Calculated properties

- V2TiBaO8 in P-3m1, No. 164: DFT-PBEsol electron band mass 1.03 m₀